Calculated properties

Q: What does DFT-LDA give for SnReS2Se2 (C2/m) (remark: doubtful: differences from other cells or methods may come from unequal k-meshes, smearings or other settings)?
A: The largest spin moment on one atom is 0.586 μB.

Q: What does mBEEF give for Co₂PdSiO₄ (Fmm2) (-3% biaxial strain in the (001) plane)?
A: The largest spin moment on one atom is 2.511 μB, the energy relative to the unstrained cell is 12.01 meV/atom and the mean in-plane stress, positive in tension is -4.983 GPa.

Task: estimate the HSEsol result for Rb₄MoS₄ (P-43m).
Answer: largest spin moment on one atom 1.518 μB

Task: estimate the HSE06+D3(BJ) result for TiVSn₂S₈ (P-3m1) (-2.4% biaxial strain in the (0001) plane).
Answer: largest spin moment on one atom 1.168 μB

Q: What does rMS-RPBEl give for MnBAsO (Pmc2₁) (at 6 GPa)?
A: The largest spin moment on one atom is 3.482 μB.

Q: What does HSE give for CsFeI2Br (C2/m) (spins parallel)?
A: The largest spin moment on one atom is 3.506 μB.

Q: What does PBEsol+U give for GeMn2F6 (P-31m)?
A: The largest spin moment on one atom is 4.673 μB.

Task: estimate the GGA-PBEsol result for Co₂Pt (Cmcm) (spins up-up-down-down).
Answer: largest spin moment on one atom 1.539 μB, energy relative to the parallel start 166.5 meV per Co atom and density of states within about 0.4 eV of the Fermi level 1.569 states/eV per atom